| compound | case | functional | remark | result |
|---|---|---|---|---|
| α-cristobalite SiO2(101) with 4.9 NH2 per nm² | etch step (*O)3Si(OH) + H2O(g) + H2O(g) → (*O)2Si(OH)2 + *OH + H2O(g) (H2O breaking the Si-O back bond, with a second H2O as the proton's relay), 1.63 nm² cell | r2SCAN+rVV10 | this method missed its lab check on barriers; a lower path may exist; the surface is metastable, as it has a lower form | activation barrier (from the adsorbed state) 1.63 eV; transition-state energy (relative to the separated reactants) 0.39 eV; reverse barrier (from the adsorbed products) 0.37 eV |
| Si(100) 2×1 with both atoms of every dimer bearing one Cl | etch step (*Si)2(*SiCl)SiCl + Cl(g) → (*Si)(*SiCl)SiCl2 + *Si• (Cl• breaking the Si-Si back bond; biaxially strained by +2%), 1.23 nm² cell | HSE06-D3(BJ)//r2SCAN+rVV10 with a ωB97M-V cluster correction | r2SCAN+rVV10 missed its lab check on barriers; a barrierless path may exist; semilocal DFT tends to lower or remove radicals' barriers; the saddle may be that of another motion | activation barrier (from the adsorbed state) 0.05 eV; reverse barrier 1.42 eV |
| amorphous La2Si2O7 | reaction La-O + H2 → La-H + H-O of one molecule with one La-O bond, at the bond with the lowest transition state found | rev-vdW-DF2 on r2SCAN+rVV10 geometries | barely checked against measurements; a learned potential made the glass; probably about 0.2 eV too low, to judge by coupled cluster on molecules; the search is unsure in glasses with a metal; the attacked bond doesn't fully break; includes the molecule's move from another atom, where it may react more easily | activation barrier (from the molecule's lowest state beside the bond) 0.34 eV |
| Ge(111), with one H on each top Ge atom | etch step (*Ge)SiCl3 + H2O(g) → *GeH + SiCl3(OH)(g) (H2O breaking the last Si-Ge back bond), 1.25 nm² cell | rev-vdW-DF2//r2SCAN+rVV10 | r2SCAN+rVV10 missed its lab check on barriers | activation barrier (from the adsorbed state) 1.51 eV; transition-state energy (relative to the separated reactants) 1.33 eV; reverse barrier (from the adsorbed products) 1.94 eV; overall barrier (largest rise from any state to a later one, desorption included) 1.51 eV |
| amorphous Al2O3 with 7.2 F per nm² | etch step *AlF2 + *O + HF(g) + HF(g) → *AlF2-F + *O-H + HF(g) (HF splitting its H-F bond over AlF2 and O, with a second HF as the proton's relay), at a site with one Al that starts bonded to F at 1.65, F at 1.72, O at 1.79 and O at 1.82 Å, 1.11 nm² cell | RPBE//r2SCAN+rVV10 | not checked against measurements; a higher saddle may lie on the way; a lower path may exist; one patch of a glass that a learned potential made; one site of one small amorphous model; the barrier may be largely the molecule's release from another site; the surface is metastable, as it has a lower form | activation barrier (from the adsorbed state) 1.13 eV; transition-state energy (relative to the separated reactants) -0.09 eV; reverse barrier (from the adsorbed products) 0.12 eV |
| amorphous Si$_{2}$N$_{2}$O terminated with 1.7 NH$_{2}$, 3.4 OH and 3.4 NH groups per nm² | etch step (*NH)(*O)Si(OH)2 + H2O(g) + H2O(g) → (*O)Si(OH)3 + *NH2 + H2O(g) (H2O breaking the Si-N back bond, with a second H2O as the proton's relay; once the site has reacted with 1 H2O), at the Si that starts bonded to O at 1.62, O at 1.63, O at 1.66 and N at 1.71 Å, whose 1.71 Å bond breaks, 1.18 nm² cell | RPBE//r2SCAN+rVV10 | r2SCAN+rVV10 missed its lab check on barriers; a higher saddle may lie on the way; its edge-sharing tetrahedra may be unusually reactive; one patch of a glass that a learned potential made; one site of one small amorphous model; the surface is metastable, as it has a lower form | activation barrier (from the adsorbed state) 2.22 eV; transition-state energy (relative to the separated reactants) 1.51 eV; reverse barrier (from the adsorbed products) 0.46 eV; overall barrier (largest rise from any state to a later one, desorption included) 2.22 eV |
| porous organosilicate glass (SiCOH) with a CH3:Si ratio of 2:3 (Si$_{27}$C$_{18}$O$_{45}$H$_{54}$ model) | reaction Si-O + CH3OH → Si-OCH3 + H-O of one molecule with one Si-O bond, at the bond with the lowest transition state found | PBE0-D3(BJ) on r2SCAN+rVV10 geometries | barely checked against measurements; the glass is a bond-switching model; probably about 0.2 eV too low, to judge by coupled cluster on molecules | activation barrier (from the molecule's lowest state beside the bond) 1.11 eV |
| bare Ti(0001) | reaction H2O → OH* + H* (dissociative adsorption), 1.19 nm² cell | rev-vdW-DF2//r2SCAN+rVV10 | r2SCAN+rVV10 missed its lab check on barriers; its electronic state is in doubt; r2SCAN+rVV10's magnetism here may be an artefact | activation barrier (from the adsorbed state) 0.09 eV; transition-state energy (relative to the separated reactants) -0.73 eV; reverse barrier 2.71 eV |
| otherwise H-terminated diamond(001)-(2×1) surface | reaction CH3* + H* → CH4(g) (recombinative desorption) at the two atoms of one dimer (C-CH3 and C-H), 1.01 nm² cell | HSE06-D3(BJ)//r2SCAN+rVV10 | r2SCAN+rVV10 missed its lab check on barriers; a higher saddle may lie on the way; the saddle covers only part of the step | activation barrier 4.17 eV; reverse barrier (from the adsorbed products) 1.18 eV |
| Ge/Si(001)-2×1 with its top layer made of Ge and nothing else adsorbed | reaction CH2* → CH* + H* (decomposition of an adsorbed fragment; the group's H moves to a surface Ge atom that is three or more bonds from its site) bridging neighbouring atoms of two dimers in one row (Ge and Ge), 2.36 nm² cell | r2SCAN+rVV10 | this method missed its lab check on barriers; a state with two lone dangling bonds may have a lower, spin-polarized form; the surface rearranged as it relaxed | activation barrier 2.51 eV; reverse barrier 1.02 eV |
| clean GaP(110) | etch step *GaF2 + HF(g) → *GaF2-F + H (on 1 P), where F is shared with Ga (HF splitting its H-F bond; once the site has reacted with 2 HF), 1.25 nm² cell | rev-vdW-DF2//r2SCAN+rVV10 | not checked against measurements; a barrierless path may exist | activation barrier (from an intermediate) 0.52 eV; transition-state energy (relative to the separated reactants) -0.67 eV; reverse barrier (from an intermediate) 0.59 eV |
| a-GeSe$_{2}$ | reaction Ge-Se + H2S → Ge-SH + H-Se of one molecule with one Ge-Se bond, at one 2.39 Å bond picked as typical, with the attacked Ge bonded to 4 Se, and the leaving Se to 1 Se and 1 Ge at an angle of 102° to the bond | rev-vdW-DF2 on r2SCAN+rVV10 geometries | barely checked against measurements; a learned potential made the glass; probably about 0.2 eV too low, to judge by coupled cluster on molecules; the highest of 3 saddles | activation barrier (from the molecule's lowest state beside the bond) 0.56 eV |
| Si$_{3}$N$_{4}$ (amorphous, surface F: 4.3 nm⁻², surface NH: 4.3 nm⁻²) | etch step (*N)3SiF + Cl(g) → (*N)2SiClF + *N• (Cl• breaking the Si-N back bond, from the Si side), at a site with one Si that starts bonded to F at 1.58, N at 1.73, N at 1.77 and N at 1.80 Å, whose 1.80 Å bond breaks, 1.16 nm² cell | r2SCAN+rVV10 | this method missed its lab check on barriers; a barrierless path may exist; a lower path may exist; for an etchant aimed at that atom, though a free one may go elsewhere; its edge-sharing tetrahedra may be unusually reactive; one patch of a glass that a learned potential made; one site of one small amorphous model; semilocal DFT tends to lower or remove radicals' barriers; the surface is metastable, as it has a lower form | activation barrier (from the adsorbed state) 0.48 eV; reverse barrier 1.34 eV |
| bare In0.5Ga0.5As(110) | etch step (*As)(*Br)GaBr2 → the surface without it + GaBr3(g) (GaBr3 leaving; once the site has reacted with 3 Br2), 1.46 nm² cell | HSE06-D3(BJ)//r2SCAN+rVV10 | not checked against measurements; no saddle was found; the alloy is an ordered stand-in | activation barrier 1.43 eV; overall barrier (largest rise from any state to a later one, desorption included) 1.43 eV |
| clean GaAs(110) under −1.5% biaxial strain | reaction PH3(g) → PH2* + H* (dissociative adsorption; PH2 goes to the Ga atom and H to the As atom) at two bonded surface atoms (bare Ga and bare As), 1.31 nm² cell | HSE06-D3(BJ)//r2SCAN+rVV10 | r2SCAN+rVV10 missed its lab check on barriers | activation barrier (from the adsorbed state) 1.49 eV; transition-state energy (relative to the separated reactants) 0.54 eV; reverse barrier 1.20 eV |
| H-saturated 3C-SiC(001) (2×1) surface | reaction H(g) + H* → H2(g) (abstraction by a radical) at a surface Si atom, 1.52 nm² cell | r2SCAN+rVV10 | this method missed its lab check on barriers; no saddle was found | activation barrier (from the start of the path) 0.00 eV |